We ran r2SCAN+rVV10 on the reaction [C6H4N3]* + HfCl4 → Cl* + [C6H4N3]HfCl3 at a full inhibitor layer of benzotriazole (bound by benzotriazole + OH* → C6H4N3* + H2O; 2.1 per nm²), less one molecule per cell, on amorphous SiO2 with 4.1 OH per nm² (1.45 nm² cell) (remark: an unconfirmed saddle; one patch of a glass that a learned potential made; the reference layer relaxed to a lower form; the slab has a lower form) and found that its net Bader charge of the reacting Si atom at the TS is 3.26 e, its net Bader charge of the reacting N atom at the TS is -0.30 e, its net Bader charge of the reacting Hf atom at the TS is 2.51 e and its net Bader charge of the reacting Cl atom at the TS is -0.75 e.